## Sn2CsI4Br in I4/mcm, No. 140
r2SCAN+rVV10 results
m*_DOS,e: 1.08 m_e
lightest principal electron mass: 0.33 m_e
m*_e along the heaviest axis: 45.9 m_e
energy separation to the next conduction band at the CBM: 0.31 eV
m*_DOS,h: 5.15 m_e
minimum eigenvalue of the hole effective-mass tensor: 1.27 m_e

## SnSr2Te3 in Imm2, No. 44
r2SCAN results
theoretical density: 5.13 g/cm³
energy above the convex hull of competing phases: 23 meV atom⁻¹
energy of cohesion: 3.70 eV/atom

## Ir2BeSi in Fm-3m
r2SCAN results
theoretical density: 14.78 g/cm³
energy above the convex hull of competing phases: 64 meV atom⁻¹
Fermi-level density of states: 0.27 per eV per atom

## Al2Cu2La in I4/mmm, No. 139
r2SCAN results
net spin moment: 0.0 Bohr magnetons per atom

## 6R-CaGe2 in R-3m, No. 166
r2SCAN results
−ε_1/ε_2 at 633 nm: 0.00
power reflection coefficient at 633 nm: 45 %
T_vis (daylight, 10 nm thick film): 21 %
ΔR between polarizations at 633 nm: 3 points

## BaMgGeBi in I4/mmm, No. 139
r2SCAN+rVV10 results
theoretical density: 5.89 g/cm³
energy of cohesion: 3.18 eV/atom
Fermi-level density of states: 0.638 per eV per atom

## Au2MoNb2 in I4/mmm, No. 139
PBEsol results
smallest principal value of the phonon-limited resistivity tensor at 300 K: 22.78 μΩ-cm
ratio of the largest to the smallest principal resistivity: 1.64
phonon-limited electrical resistivity at 77 K from the Ziman formula: 4.85 μΩ-cm
phonon-limited (1/ρ)(dρ/dT) at T = 300 K: 0.36 % per K
τ_Drude(300 K): 11.5 fs
Drude plasma frequency ω_p from PBEsol: 3.72 eV

## CdRb2F4 in I4/mmm, No. 139
r2SCAN+rVV10 results
net spin moment: 0.0 Bohr magnetons per atom

## PtNaB in Cmce, No. 64
r2SCAN results
net spin moment: 0.0 Bohr magnetons per atom

## Mn2Pd4As in I4/mmm
r2SCAN results
√⟨v_F²⟩: 5.37 10⁵ m/s

## Tl5Se3 in I4/mcm
r2SCAN results
net spin moment: 0.0 Bohr magnetons per atom

## ZrSn in F-43m
HSE06 results
net spin moment: 0.0 Bohr magnetons per atom

## Ba2MgTeO6 in Fm-3m
r2SCAN results
effective mass of electrons: 0.38 m_e

## ScBr3Cl2 in C2/m, No. 12
r2SCAN+rVV10 results
ε(0): 15

## Ti5AlC3H in R3m, No. 160
r2SCAN+rVV10 results
energy above the convex hull of competing phases: 33 meV atom⁻¹
Fermi-level density of states: 0.46 per eV per atom

## AuCa in Pm-3m, No. 221
r2SCAN results
flat-surface solar absorptance: 30 %
−ε_1/ε_2 at 633 nm: 1.06
power reflection coefficient at 633 nm: 59 %
T_vis (daylight, 10 nm thick film): 57 %
ΔR between polarizations at 633 nm: 0 points
second-largest principal plasma energy ħω_p as a fraction of the largest: 1

## Sr2Zr(CN2)4 in Pmna
HSE06 results
computed minimum direct band gap: 3.67 eV

## CsK2OI in P63/mmc
r2SCAN+rVV10 results
theoretical density: 3.66 g/cm³
energy of cohesion: 2.83 eV/atom

## Na5PS4Br2 in Amm2, No. 38
r2SCAN+rVV10 results
lowest optical phonon frequency at Γ: 54 cm-1
maximum zone-center phonon frequency with LO-TO splitting: 566 cm-1
average polar-mode frequency ⟨ω⟩: 118 cm-1

## Al2K2Sb2O7 in P-3m1, No. 164
r2SCAN, of the electrons alone, at long wavelengths results
RI: 1.734
birefringence δ: 0.106

## BiLuBaS4 in Pnma, No. 62
PBEsol results
optical permittivity ε_opt: 8.28
lowest optical phonon frequency at Γ: 37 cm-1
maximum zone-center phonon frequency with LO-TO splitting: 316 cm-1
average polar-mode frequency ⟨ω⟩: 128 cm-1

## Sn2MgCaO6 in R3, No. 146
r2SCAN results
formation energy from the elements: -2.4 eV/atom

## NiTe in R-3m
r2SCAN+rVV10 results
maximum plasma frequency over all directions: 5.98 eV
difference between the maximum and minimum plasma frequencies: 1.66 eV

## Bi2LaO4I in P4/mmm, No. 123
G0W0 with spin-orbit coupling results
computed energy gap: 2.0 eV